Simulation summary

We ran HSE06 on a (001)-oriented surface of SnBrCl in Pnma, no. 62 (terminated by Br over Sn, from the bulk band edges) and found that its electron affinity is 3.68 eV. We ran r²SCAN with HSE06 band edges on Ce on Li's site in Li3BO3 in P21/c (site 4e at 0.01 0.23 0.48, in the growth that favours it most) (remark: further charges may be stable) and found that its formation energy with Fermi level at valence band top (charge +3) is -6.17 eV, its formation energy with Fermi level at valence band top (charge +2) is -5.04 eV, its formation energy with Fermi level at valence band top (charge +1) is -0.40 eV, its formation energy with Fermi level at valence band top (charge 0) is 4.79 eV, its formation energy with Fermi level at valence band top (charge -1) is 11.21 eV and its formation energy with Fermi level at valence band top (charge -2) is 17.45 eV. We ran r²SCAN+rVV10 with HSE06 band edges on V(Ba) in BaYCuSe3 in Cmcm, no. 63 (remark: further charges may be stable) and found that its transition level above valence band (-1/-2) is 0.33 eV and its transition level below conduction band (-1/-2) is 1.45 eV. When the (100) surface of Mg4ZrAg in P4/mmm (ending in Mg2Ag over Mg2Zr) is calculated with r2SCAN, the work function is 3.57 eV.